DFT results

Sr2PbO4-type dicadmium stannate(110) by r2SCAN -> γ$_{surf}$ 1.34 J m⁻²